* Os₆AlSi (space group P4/mmm, No. 123): HSE06 formation energy 0.39 eV/atom
* RbNiSe₂ (space group I4̄m2, No. 119): PBEsol+DMFT calculated band gap 0.00 eV